Q: What does hybrid DFT (HSE06) give for neutral scandium on the zirconium site (Sc_Zr) in Sc3Sn2Zr in #115 (supercell size: 24 atoms)?
A: The density of states within about 0.4 eV of the Fermi level is 0.513 states/eV per atom.

Q: What does vdW-DF-C09 give for Co4InO8 in #216?
A: The density of states within about 0.4 eV of the Fermi level is 0.880 states/eV per atom, the spin polarisation near the Fermi level is -28.14 % and the largest spin moment on one atom is 0.205 μB.

Q: What does optPBE-vdW give for antimony at the sulfur position (Sb_S) in AgCu2S4Ti in #121 (1/16 substitution)?
A: The density of states within about 0.4 eV of the Fermi level is 0.572 states/eV per atom.

Q: What does DFT (PBEsol) give for Ti2NbPd8 in P-1?
A: The density of states within about 0.4 eV of the Fermi level is 0.584 states/eV per atom.

Q: What does hybrid DFT (HSE06) give for a neutral Ca vacancy in CaCuPtGe2 in I-4m2 (25-atom cell)?
A: The density of states within about 0.4 eV of the Fermi level is 0.369 states/eV per atom.

Q: What does HISS give for Au6AgSn8 in R-3?
A: The density of states within about 0.4 eV of the Fermi level is 0.330 states/eV per atom.

Task: estimate the r2SCAN+SOC result for neutral calcium on the gallium site (Ca_Ga) (site 2 of 3) in Ca2Ga4InPt3 in #115 (supercell size: 30 atoms).
Answer: density of states within about 0.4 eV of the Fermi level 0.418 states/eV per atom

Q: What does DFT (PBEsol) give for Zr2TiMnS6 in R3?
A: The density of states within about 0.4 eV of the Fermi level is 0.501 states/eV per atom, the spin polarisation near the Fermi level is -18.65 % and the largest spin moment on one atom is 3.656 μB.

Task: estimate the hybrid DFT (HSE06) result for neutral hydrogen in an interstitial position (H_i) in ordered Ba2SeI0.5Br0.5 in #10 (supercell size: 32 atoms).
Answer: density of states within about 0.4 eV of the Fermi level 0.395 states/eV per atom

Q: What does HISS give for ruthenium at the platinum position (Ru_Pt) in fluorite-type PtSn2 (1/8 substitution) (remark: doubtful)?
A: The density of states within about 0.4 eV of the Fermi level is 0.193 states/eV per atom.

Q: What does r2SCAN+D3(BJ)+SOC give for calcium at the barium position (Ca_Ba) (site 1 of 2) in Ba4La3Te8Y in #166 (1/8 substitution)?
A: The density of states within about 0.4 eV of the Fermi level is 0.526 states/eV per atom.

Q: What does vdW-DF2 give for Ir6Mo5Ta in #25?
A: The density of states within about 0.4 eV of the Fermi level is 0.669 states/eV per atom.